Computed values

compound	case	theory	remark	result
a shorted capacitor of polar (Pca21) Hf0.5Zr0.5O2 (001) between W(110) electrodes	8 cation planes thick, ordered alloy, bcc W strained to fit the film, abrupt single-domain model, polarization counted from cubic fluorite, with 1/2 H added for each outermost cation at its top interface, polarized toward the top interface	r²SCAN+rVV10	not checked against measurements	shift of the top interface's electron barrier from the stoichiometric interface's -0.18 eV
RuAl(110)/Pca2_1-Hf0.5Zr0.5O2(001)/RuAl(110) heterostructure under short-circuit boundary conditions	8 cation layers, ordered alloy, CsCl-structure RuAl lattice-matched to the film, abrupt monodomain, P measured from cubic fluorite, top interface with an extra 1/2 O per outermost cation, polarization directed toward the top interface	TASK on r²SCAN+rVV10 geometries	not checked against measurements	shift of the top interface's electron barrier from the stoichiometric interface's -0.08 eV
shorted Hf0.5Zr0.5O2-based FeCAP (Pca21 phase, (111) orientation) with Pt(111) electrodes	6 cation planes thick, ordered alloy, fcc Pt strained to fit the film, abrupt single-domain model, polarization counted from cubic fluorite, with Si in place of all the outermost cations at its top interface, polarized toward the top interface	PBEsol on r²SCAN+rVV10 geometries	not checked against measurements; an electrode reconstructed; rough, as the potential in the film isn't linear; an electrode reconstructed in the reference capacitor	shift of the top interface's electron barrier from the stoichiometric interface's -0.56 eV
Pt(001)/P4mm-BaTiO3(001)/Pt(001) junction in short circuit	17 cation planes thick, ending in TiO2, fcc Pt strained to fit the film, abrupt single-domain model, with Hf in place of all the outermost cations at its top interface, polarized toward the top interface, reached by spontaneous reversal from the opposite polarity	TASK on r²SCAN+rVV10 geometries	not checked against measurements; carriers spilled into the film in r2SCAN+rVV10, so barriers and fields reflect a pinned band edge, not the interface in the reference capacitor	shift of the top interface's electron barrier from the stoichiometric interface's (with the stoichiometric capacitor polarized the opposite way) 0.34 eV
a shorted capacitor of wurtzite Al0.67Sc0.33N (0001) between Mo(110) electrodes	8 cation planes thick, ordered alloy with zigzag chains of the rarer cation, bcc Mo strained to fit the film, abrupt single-domain model, with Hf in place of all the outermost cations at its top interface, polarized toward the top interface	r²SCAN+rVV10	not checked against measurements	shift of the top interface's electron barrier from the stoichiometric interface's -0.39 eV
ferroelectric o-phase (Pca21) Hf0.5Zr0.5O2 (001) layer between two grounded Ta-terminated TaN (111) contacts	film: 8 cation layers of ordered alloy, electrodes: rock-salt TaN strained to film, model: abrupt and single-domain, P reference: cubic fluorite, top interface: 1/2 N added per outermost cation, P direction: toward top	TASK on r²SCAN+rVV10 geometries	not checked against measurements; an electrode reconstructed; the film became distorted at an interface; an electrode reconstructed in the reference capacitor	shift of the top interface's electron barrier from the stoichiometric interface's -0.88 eV
a shorted capacitor of polar (Pca21) Hf0.5Zr0.5O2 (001) between Ti-ended TiN(111) electrodes	8 cation planes thick, ordered alloy, rock-salt TiN strained to fit the film, abrupt single-domain model, polarization counted from cubic fluorite, with Hf in place of all the outermost cations at its top interface, polarized away from the top interface	PBEsol on r²SCAN+rVV10 geometries	not checked against measurements; the film became distorted at an interface; the reference film became distorted at an interface	shift of the top interface's electron barrier from the stoichiometric interface's -0.09 eV
shorted thin-film capacitor of wurtzite-structured Al0.67Sc0.33N(0001) with Ti-terminated TiN(111) as top and bottom electrodes	8 cation planes thick, ordered alloy with zigzag chains of the rarer cation, rock-salt TiN strained to fit the film, abrupt single-domain model, with 1 N removed and 1 O added for each outermost cation at its top interface, polarized away from the top interface	r²SCAN+rVV10	not checked against measurements; the electrode is strained by up to 5.6%	shift of the top interface's electron barrier from the stoichiometric interface's 0.34 eV
a shorted capacitor of polar (Pca21) Hf0.5Zr0.5O2 (001) between Mo(110) electrodes	8 cation planes thick, ordered alloy, bcc Mo strained to fit the film, abrupt single-domain model, polarization counted from cubic fluorite, with Hf in place of all the outermost cations at its top interface, polarized away from the top interface	LDA on r²SCAN+rVV10 geometries	not checked against measurements	shift of the top interface's electron barrier from the stoichiometric interface's -0.03 eV
zero-bias MIM junction of FE ZrO2(111) (Pca2_1) with Ru(0001) on both sides	6 cation planes thick, hcp Ru strained to fit the film, abrupt single-domain model, polarization counted from cubic fluorite, with 1/2 O removed for each outermost cation at its top interface, polarized away from the top interface	TASK on r²SCAN+rVV10 geometries	not checked against measurements	shift of the top interface's electron barrier from the stoichiometric interface's -0.21 eV
shorted Hf0.5Zr0.5O2-based FeCAP (Pca21 phase, (111) orientation) with Ir(111) electrodes	6 cation planes thick, ordered alloy, fcc Ir strained to fit the film, abrupt single-domain model, polarization counted from cubic fluorite, with 1/2 O added for each outermost cation at its top interface, polarized away from the top interface	r²SCAN+rVV10	not checked against measurements	shift of the top interface's electron barrier from the stoichiometric interface's 0.78 eV
short-circuited Ru/wz-AlN/Ru heterostructure with all layers (0001)-oriented	8 cation planes thick, hcp Ru strained to fit the film, abrupt single-domain model, with 1/3 H added for each outermost cation at its top interface, polarized toward the top interface	LDA on r²SCAN+rVV10 geometries	not checked against measurements; sensitive to the k-mesh in the reference capacitor	shift of the top interface's electron barrier from the stoichiometric interface's -0.09 eV